{"formula": "F/AlN(0001) at θ = 0.75 F per surface Al", "case": "surface Al atom (bonded to F and 3 N; 1.7 Å below the adsorbate-free surface's top heavy atom) beside intact adsorbed InMe3, coverage 1.00 per nm²", "xc": "HSE06 ΔSCF on r2SCAN+rVV10 geometries", "remark": "its lab check passed, but had no case like this; the slab has an unscreened polarization field; partly dissociated, with a bond stretched by over 18%; the slab's own field lowers the top's lines by roughly 0.55 eV against the substrate's; at best metastable, as a reacted form is lower; a bond of the surface opens", "binding energy offset of the aluminum 2p3/2 photoemission peak from the substrate's own peak [eV]": -0.48}
{"formula": "clean Ir(111)", "case": "Al atom (in C4H10AlO; bonded to O and C, and to 2 Ir of the surface) of the adsorbed product of the step AlMe2(OiPr) → AlMe(OiPr)* + Me*, coverage 0.98 per nm²", "xc": "RPBE ΔSCF on r2SCAN+rVV10 geometries", "remark": "not checked against measurements; the product may have lower forms", "core-level Al 2p3/2 binding-energy shift (relative to Al bonded to O and 2 C in gaseous AlMe2(OiPr), after adding the adsorbate-free surface's work function) [eV]": -1.49}
{"formula": "hydroxylated α-Al₂O₃ (0001) facet with bridge-bonded OH at a surface concentration of 15.3/nm²", "case": "Al atom (bonded to 3 O, and to O of the surface) of intact adsorbed Al(OiPr)3, coverage 0.73 per nm²", "xc": "r2SCAN ΔSCF on r2SCAN+rVV10 geometries", "remark": "its lab check passed, but had no case like this", "binding energy offset of the aluminum 2p3/2 photoemission peak from the substrate's own peak [eV]": 0.71, "Al 2p3/2 BE shift from the substrate line (initial-state part only) [eV]": 0.36, "Al 2p3/2 core-level shift from the substrate line (final-state part only) [eV]": 0.35}
{"formula": "clean β-Si₃N₄(0001) slab", "case": "Al atom (bonded to O and 2 C, and to N of the surface) of intact adsorbed AlMe2(OiPr), coverage 0.67 per nm²", "xc": "r2SCAN ΔSCF on r2SCAN+rVV10 geometries", "remark": "not checked against measurements; the surface is metastable, as it has a lower form; at best metastable, as a reacted form is lower", "Al 2p3/2 core-level shift relative to Al bonded to O and 2 C in gas-phase AlMe2(OiPr) [eV]": 1.42, "initial-state part of the Al 2p3/2 shift (relative to Al bonded to O and 2 C in gaseous AlMe2(OiPr)) [eV]": 2.79, "final-state (screening) contribution to the Al 2p3/2 core-level binding-energy shift relative to Al bonded to O and 2 C in gaseous AlMe2(OiPr) [eV]": -1.37}
{"formula": "amorphous InGaZnO₄ with 6.9 OH groups/nm²", "case": "Al atom (in C2H5Al; bonded to C, and to 3 O of the surface) of the adsorbed product of the step O-H* + O-AlEt2* → (O)2AlEt* + C2H6 (earlier: AlEt3 monomer binds at O-H and loses Et as C2H6), coverage 0.86 per nm²", "xc": "HSE06 ΔSCF on r2SCAN+rVV10 geometries", "remark": "not checked against measurements; one small patch, and a learned potential made the glass; the surface is metastable, as it has a lower form; the product may have lower forms", "Al 2p3/2 core-level shift (CLS) referenced to Al with 3 bonded C neighbors in the isolated AlEt3 molecule [eV]": -0.91}
{"formula": "clean Cu(111)", "case": "Al atom (bonded to 3 Cl, and to 3 Cu of the surface) of intact adsorbed Al2Cl6, coverage 1.14 per nm²", "xc": "RPBE ΔSCF on r2SCAN+rVV10 geometries", "remark": "not checked against measurements; partly dissociated, with a bond stretched by over 18%; at best metastable, as a reacted form is lower", "shift in Al 2p3/2 core ionisation energy (binding energy plus adsorbate-free surface work function) relative to aluminum attached to 4 Cl in Al₂Cl₆ gas [eV]": -3.69}
{"formula": "bare Cu2O(111)", "case": "Al atom (in C4H10AlO; bonded to O and C, and to 2 O of the surface) of reacted AlMe2(OiPr) (split into C4H10AlO (on Cu and O) and CH3 (on O)), coverage 0.81 per nm²", "xc": "r2SCAN ΔSCF on r2SCAN+rVV10 geometries", "remark": "not checked against measurements; another termination may be more stable; the surface is metastable, as it has a lower form; includes a rearrangement of the slab; other products may be lower", "Al 2p3/2 core-level shift relative to Al bonded to O and 2 C in gas-phase AlMe2(OiPr) [eV]": -0.97, "initial-state part of the Al 2p3/2 shift (relative to Al bonded to O and 2 C in gaseous AlMe2(OiPr)) [eV]": 0.57, "final-state (screening) contribution to the Al 2p3/2 core-level binding-energy shift relative to Al bonded to O and 2 C in gaseous AlMe2(OiPr) [eV]": -1.54}
{"formula": "clean NiAl(110) surface", "case": "surface Al atom (bonded to 6 Ni and 3 Al, and to Cl of the adsorbate; 0.1 Å above the adsorbate-free surface's top heavy atom) beside intact adsorbed WOCl4, coverage 1.08 per nm²", "xc": "RPBE ΔSCF on r2SCAN+rVV10 geometries", "remark": "its lab check passed, but had no case like this; partly dissociated, with a bond stretched by over 18%", "binding energy offset of the aluminum 2p3/2 photoemission peak from the substrate's own peak [eV]": 0.42}
{"formula": "clean Co(0001)", "case": "Al atom (in CH3Al; bonded to C, and to 3 Co of the surface) of reacted AlMeCl2 (split into CH3Al (on Co) and 2 × Cl (on Co)), coverage 1.19 per nm²", "xc": "PBEsol ΔSCF on r2SCAN+rVV10 geometries", "remark": "not checked against measurements; other products may be lower", "core-level Al 2p3/2 binding-energy shift (relative to Al bonded to C and 2 Cl in gaseous AlMeCl2, after adding the adsorbate-free surface's work function) [eV]": -3.75}